Compound  System  Functional  Remark  Result
amorphous SiO$_{2}$ with 4.1 OH/nm²  reaction O-[C3H9Si]* + MoO2Cl2 → O-MoOCl2(O[C3H9Si])* at a full inhibitor layer of hexamethyldisilazane (bound by SiMe3(NHSiMe3) + H* → SiC3H9* + SiC3H11N; 2.8 per nm²), 1.45 nm² surface unit cell  ωB97M-V//r2SCAN+rVV10  not checked against measurements; one patch of a glass that a learned potential made; the slab has a lower form  TS energy relative to separated reactants 1.02 eV; reaction barrier from the adsorbed state 1.48 eV; ΔE$_{r}$ for forming the adsorbed products from the non-interacting reactants -0.32 eV
clean Ru(0001) surface  reaction RuO4 → RuO3* + O* at a full inhibitor layer of butanal (bound by butanal → C4H7O* + ½ H2; 3.8 per nm²), 1.57 nm² surface unit cell  optB88-vdW//r2SCAN+rVV10  not checked against measurements; the inhibitors move aside, over an unknown barrier; the top may be a constrained point on the way into the layer  TS energy relative to separated reactants -0.47 eV; ΔE‡ shift of the TS level by the inhibitor (inhibited − uninhibited, best site on each) 4.09 eV